Computed values

[r²SCAN+rVV10] Rb2LiTaSe4 (space group Fddd): quadrupole coupling size (Li) = 0.044 MHz, highest NQR line (Li) = 0.023 MHz, field gradient Vzz (Ta) = 4.37 ×10²¹ V/m², field gradient's asymmetry (Ta) = 0.42, quadrupole coupling size (Ta) = 335 MHz, highest NQR line (Ta) = 70.4 MHz
[r²SCAN+rVV10] C11H13ON4Cl (space group P1): quadrupole coupling size (Cl) = 68.0 MHz, highest NQR line (Cl) = 34.1 MHz
[r²SCAN+rVV10] KHg2(SO3)Cl3 (space group Cmc21): quadrupole coupling size (S) = 3.46 MHz, highest NQR line (S) = 1.87 MHz
[r2SCAN] Pt8Ga2As (space group P4/mmm): quadrupole coupling size (As) = 14.1 MHz, highest NQR line (As) = 7.04 MHz
[r²SCAN+U] LiCaMoF6 (space group P42nm): quadrupole coupling size (Ca) = 2.44 MHz, highest NQR line (Ca) = 0.522 MHz, field gradient Vzz (Mo) = 2.91 ×10²¹ V/m², field gradient's asymmetry (Mo) = 0.15, quadrupole coupling size (Mo) = 1.55 MHz, highest NQR line (Mo) = 0.462 MHz
[r²SCAN+rVV10] BaGaAlSe4 (space group P4/nbm): quadrupole coupling size (Ga) = 7.04 MHz, highest NQR line (Ga) = 3.52 MHz, field gradient Vzz (Al) = -0.40 ×10²¹ V/m², field gradient's asymmetry (Al) = 0.00, quadrupole coupling size (Al) = 1.41 MHz, highest NQR line (Al) = 0.424 MHz
[r²SCAN+rVV10] BaZrP (space group P4/nmm): quadrupole coupling size (Zr) = 7.21 MHz, highest NQR line (Zr) = 2.16 MHz, field gradient Vzz (P) = 0.88 ×10²¹ V/m², field gradient's asymmetry (P) = 0.00
[r²SCAN+rVV10] LiBa2CuAs2 (space group P-6m2): quadrupole coupling size (Ba) = 31.8 MHz, highest NQR line (Ba) = 15.9 MHz, field gradient Vzz (Cu) = 9.77 ×10²¹ V/m², field gradient's asymmetry (Cu) = 0.00, quadrupole coupling size (Cu) = 52.0 MHz, highest NQR line (Cu) = 26.0 MHz